Simulation summary

[r²SCAN] HfTaGeO₆ in Imm2: longest distance from O to its first shell of neighbours = 2.590 Å
[PBEsol] monoclinic WO₃ in P2₁/c, ε_biax = -1% in the (001) plane: longest distance from O to its first shell of neighbours = 2.014 Å, strain normal to the (001) plane = 0.568 %
[PBE] NbRu₃O₈ in Cmmm, ε_biax = -2% in the (100) plane: longest distance from O to its first shell of neighbours = 2.070 Å, strain normal to the (100) plane = 0.907 %
[PBEsol] TiNbO₄ in Pmn2₁, ε_biax = -1.2% in the (100) plane: longest distance from O to its first shell of neighbours = 2.048 Å, strain normal to the (100) plane = 0.966 %
[PBE] Ge₂N₂O in Cmc2₁, ε_biax = +2.4% in the (100) plane: longest distance from O to its first shell of neighbours = 1.793 Å, strain normal to the (100) plane = -1.073 %
[LDA] Ta₂O₅ in Pmm2, 10 GPa: longest distance from O to its first shell of neighbours = 2.114 Å, change in volume = -4.056 %
[PBE] ordered VTa₀.₅Nb₀.₅O₄ in C222: longest distance from O to its first shell of neighbours = 2.080 Å
[PBEsol] ordered Hf₀.₂₅Ti₀.₇₅O₂ in P2, -1% [001] uniaxial strain: longest distance from O to its first shell of neighbours = 2.162 Å, mean transverse strain = 0.323 %
[LDA] WTi₃O₈ in Cm, ε_biax = -0.8% in the (001) plane: longest distance from O to its first shell of neighbours = 2.109 Å, strain normal to the (001) plane = 0.540 %
[r²SCAN+D3(BJ)] Al₂Ge₄O₁₁ in P-1, -0.5% [010] uniaxial strain: longest distance from O to its first shell of neighbours = 1.939 Å, mean transverse strain = 0.156 %
[PBE] Mg₄Zn₃O₇ in Imm2, ε_biax = +2% in the (010) plane: longest distance from O to its first shell of neighbours = 2.232 Å, strain normal to the (010) plane = -1.717 %
[PBE] Hf₂ZrNbO₈ in Pmm2, ε_biax = -2% in the (001) plane: longest distance from O to its first shell of neighbours = 2.054 Å, strain normal to the (001) plane = 1.087 %